Calculated properties

r2SCAN gives BeO (space group P63mc) (wurtzite structure, in shear on (0001) along [2-1-10], other stresses relaxed) a true shear stress (at 21% shear strain) of 24.3 GPa, a true shear stress (at 24.5% shear strain) of 26.2 GPa, a true shear stress (at 28% shear strain) of 27.4 GPa, a true shear stress (at 31.5% shear strain) of 27.8 GPa, a true shear stress (at 35% shear strain) of 27.6 GPa and a true shear stress (at 38.5% shear strain) of 26.8 GPa.
r2SCAN gives BeTe (space group F-43m) (in shear on (111) along [11-2], other stresses relaxed) a true shear stress (at 21% shear strain) of 5.13 GPa, a true shear stress (at 24.5% shear strain) of 5.58 GPa, a true shear stress (at 28% shear strain) of 5.96 GPa, a true shear stress (at 31.5% shear strain) of 6.28 GPa, a true shear stress (at 35% shear strain) of 6.57 GPa and a true shear stress (at 38.5% shear strain) of 6.82 GPa.
r2SCAN gives Al3Sc (space group Pm-3m) (L12 structure, under a constant hydrostatic tension of 2 GPa, in shear on (111) along [11-2], other stresses relaxed, stress and strain counted from the hydrostatic state) a true shear stress (at 17.5% shear strain) of 6.57 GPa, a true shear stress (at 21% shear strain) of 6.76 GPa, a true shear stress (at 22.8% shear strain) of 6.65 GPa and a true shear stress (at 24.5% shear strain) of 6.21 GPa.
RPBE gives cubic Ni (space group Fm-3m) (fully relaxed (111)[-1-12] shear deformation) a true shear stress (at 1.4% shear strain) of 1.01 GPa, a true shear stress (at 3.5% shear strain) of 2.63 GPa, a true shear stress (at 7% shear strain) of 5.49 GPa, a true shear stress (at 10.5% shear strain) of 8.35 GPa and a true shear stress (at 14% shear strain) of 10.9 GPa.
PBEsol gives HfB2 (space group P6/mmm) (AlB2-type structure, in shear on (0001) along [1-100], other stresses relaxed) (remark: past the first instability in r2SCAN) a true shear stress (at 24.5% shear strain) of 44.6 GPa, a true shear stress (at 28% shear strain) of 44.8 GPa and a true shear stress (at 31.5% shear strain) of 43.2 GPa.
RPBE predicts that tetragonal W5Si3 (space group I4/mcm) (W5Si3-type, (110)[001] shear, other stress components relaxed) has a true shear stress (at 1.4% shear strain) of 1.38 GPa, a true shear stress (at 3.5% shear strain) of 3.44 GPa, a true shear stress (at 7% shear strain) of 6.71 GPa, a true shear stress (at 10.5% shear strain) of 9.53 GPa, a true shear stress (at 14% shear strain) of 11.5 GPa and a true shear stress (at 15.8% shear strain) of 11.8 GPa.
PBEsol gives an ordered alloy with Pb on 1 of 16 Ge sites in Ge (space group Fd-3m) (neutral Ge15Pb cell of symmetry F-43m, in shear on (111) along [11-2], other stresses relaxed) a true shear stress (at 1.4% shear strain) of 0.45 GPa, a true shear stress (at 3.5% shear strain) of 1.11 GPa, a true shear stress (at 7% shear strain) of 2.11 GPa, a true shear stress (at 10.5% shear strain) of 2.87 GPa, a true shear stress (at 14% shear strain) of 3.42 GPa and a true shear stress (at 17.5% shear strain) of 3.73 GPa.
r2SCAN predicts that cubic BAs (space group F-43m) (fully relaxed (110)[1-10] shear deformation) has a true shear stress (at 21% shear strain) of 19.6 GPa, a true shear stress (at 24.5% shear strain) of 21.4 GPa, a true shear stress (at 28% shear strain) of 22.8 GPa, a true shear stress (at 31.5% shear strain) of 24.0 GPa, a true shear stress (at 35% shear strain) of 24.8 GPa and a true shear stress (at 38.5% shear strain) of 25.5 GPa.
r2SCAN predicts that hexagonal CoSn (space group P6/mmm) (CoSn-type, (0001)[-12-10] shear, other stress components relaxed) (remark: run without spin, though a magnetic state lies lower at the highest stress) has a true shear stress (at 1.4% shear strain) of 1.12 GPa, a true shear stress (at 3.5% shear strain) of 2.79 GPa, a true shear stress (at 7% shear strain) of 5.43 GPa, a true shear stress (at 10.5% shear strain) of 7.80 GPa, a true shear stress (at 14% shear strain) of 9.74 GPa and a true shear stress (at 17.5% shear strain) of 11.2 GPa.
r2SCAN gives cubic NiAl (space group Pm-3m) (fully relaxed (112)[11-1] shear deformation) (remark: past the first instability in r2SCAN) a true shear stress (at 14% shear strain) of 10.2 GPa, a true shear stress (at 17.5% shear strain) of 12.9 GPa, a true shear stress (at 21% shear strain) of 15.4 GPa, a true shear stress (at 24.5% shear strain) of 17.2 GPa, a true shear stress (at 28% shear strain) of 18.1 GPa and a true shear stress (at 31.5% shear strain) of 18.2 GPa.
r2SCAN predicts that Ti2AlC (space group P63/mmc) (MAX-phase structure, in shear on (0001) along [1-100], other stresses relaxed) has a true shear stress (at 12.2% shear strain) of 9.81 GPa, a true shear stress (at 12.7% shear strain) of 9.66 GPa, a true shear stress (at 13.1% shear strain) of 9.37 GPa and a true shear stress (at 14% shear strain) of 8.42 GPa.
PBEsol gives cubic TiN (space group Fm-3m) (fully relaxed (111)[11-2] shear deformation) (remark: past the first instability in r2SCAN) a true shear stress (at 17.5% shear strain) of 35.0 GPa, a true shear stress (at 21% shear strain) of 39.9 GPa, a true shear stress (at 24.5% shear strain) of 43.7 GPa, a true shear stress (at 28% shear strain) of 46.4 GPa, a true shear stress (at 31.5% shear strain) of 48.8 GPa and a true shear stress (at 35% shear strain) of 50.7 GPa.
r2SCAN gives BaTiO3 (space group P4mm) (tetragonal perovskite structure, in shear on (010) along [101], other stresses relaxed) (remark: in r2SCAN the structure is unstable, or nearly so, even before it's strained) a true shear stress (at 1.4% shear strain) of 1.03 GPa.
RPBE predicts that cubic SiC (space group F-43m) (fully relaxed (110)[1-10] shear deformation) has a true shear stress (at 1.4% shear strain) of 1.78 GPa, a true shear stress (at 3.5% shear strain) of 4.43 GPa, a true shear stress (at 7% shear strain) of 8.73 GPa, a true shear stress (at 10.5% shear strain) of 12.8 GPa, a true shear stress (at 14% shear strain) of 16.5 GPa and a true shear stress (at 17.5% shear strain) of 19.9 GPa.
RPBE predicts that cubic PtAl2 (space group Fm-3m) (CaF2-type, under pure shear stress on (111) along [1-10]) (remark: past the first instability in r2SCAN) has a true shear stress (at 10.5% shear strain) of 2.67 GPa, a true shear stress (at 11.4% shear strain) of 2.74 GPa, a true shear stress (at 12.2% shear strain) of 2.73 GPa and a true shear stress (at 14% shear strain) of 2.46 GPa.
PBEsol predicts that orthorhombic Si2N2O (space group Cmc21) (sinoite, c < b < a, (100) plane sheared along [001], other stress components allowed to relax) has a true shear stress (at 1.4% shear strain) of 0.80 GPa, a true shear stress (at 3.5% shear strain) of 2.01 GPa, a true shear stress (at 7% shear strain) of 4.02 GPa, a true shear stress (at 10.5% shear strain) of 6.06 GPa, a true shear stress (at 14% shear strain) of 8.08 GPa and a true shear stress (at 17.5% shear strain) of 10.1 GPa.
r2SCAN gives cubic SrF2 (space group Fm-3m) (CaF2-type, under pure shear stress on (001) along [110]) (remark: past the first instability in r2SCAN) a true shear stress (at 24.5% shear strain) of 6.19 GPa, a true shear stress (at 28% shear strain) of 6.34 GPa and a true shear stress (at 31.5% shear strain) of 6.13 GPa.
r2SCAN predicts that GaSb (space group F-43m) (in shear on (110) along [001], other stresses relaxed) has a true shear stress (at 21% shear strain) of 8.03 GPa, a true shear stress (at 24.5% shear strain) of 8.90 GPa, a true shear stress (at 28% shear strain) of 9.32 GPa, a true shear stress (at 29.5% shear strain) of 9.38 GPa and a true shear stress (at 31.5% shear strain) of 9.28 GPa.
PBEsol gives an ordered alloy with cadmium at a site fraction x = 1/8 on the gallium sublattice of GaAs (space group F-43m) (electrically neutral F-43m cell of Ga7CdAs8, shear loading along [11-2] on (111), fully relaxed apart from the imposed shear) a true shear stress (at 1.4% shear strain) of 0.31 GPa, a true shear stress (at 3.5% shear strain) of 0.77 GPa, a true shear stress (at 7% shear strain) of 1.52 GPa, a true shear stress (at 10.5% shear strain) of 2.23 GPa, a true shear stress (at 14% shear strain) of 2.86 GPa and a true shear stress (at 17.5% shear strain) of 3.40 GPa.
r2SCAN predicts that TiO2 (space group P42/mnm) (rutile-type structure, in shear on (010) along [001], other stresses relaxed) (remark: past the first instability in r2SCAN) has a true shear stress (at 3.5% shear strain) of 4.47 GPa, a true shear stress (at 7% shear strain) of 8.82 GPa, a true shear stress (at 10.5% shear strain) of 13.0 GPa, a true shear stress (at 14% shear strain) of 16.9 GPa, a true shear stress (at 17.5% shear strain) of 20.5 GPa and a true shear stress (at 21% shear strain) of 23.6 GPa.
r2SCAN gives orthorhombic PdSi (space group Pnma) (MnP-type, b < a < c, (101)[010] shear, all other stress components relaxed) a true shear stress (at 15.8% shear strain) of 9.35 GPa and a true shear stress (at 17.5% shear strain) of 7.83 GPa.
r2SCAN gives hexagonal Pd2Si (space group P-62m) (Fe2P-type, (0001)[-12-10] shear, other stress components relaxed) a true shear stress (at 1.4% shear strain) of 1.45 GPa, a true shear stress (at 3.5% shear strain) of 3.56 GPa, a true shear stress (at 7% shear strain) of 6.70 GPa, a true shear stress (at 10.5% shear strain) of 8.72 GPa, a true shear stress (at 12.2% shear strain) of 9.40 GPa and a true shear stress (at 14% shear strain) of 9.93 GPa.
r2SCAN gives TaN (space group P-62m) (ε-phase structure, in shear on (11-20) along [0001], other stresses relaxed) a true shear stress (at 1.4% shear strain) of 2.85 GPa, a true shear stress (at 3.5% shear strain) of 7.07 GPa, a true shear stress (at 7% shear strain) of 13.8 GPa, a true shear stress (at 10.5% shear strain) of 19.7 GPa, a true shear stress (at 14% shear strain) of 24.3 GPa and a true shear stress (at 17.5% shear strain) of 26.4 GPa.
r2SCAN predicts that cubic InAs (space group F-43m) (fully relaxed (111)[11-2] shear deformation) has a true shear stress (at 1.4% shear strain) of 0.31 GPa, a true shear stress (at 3.5% shear strain) of 0.74 GPa, a true shear stress (at 7% shear strain) of 1.39 GPa, a true shear stress (at 10.5% shear strain) of 1.95 GPa, a true shear stress (at 14% shear strain) of 2.42 GPa and a true shear stress (at 17.5% shear strain) of 2.80 GPa.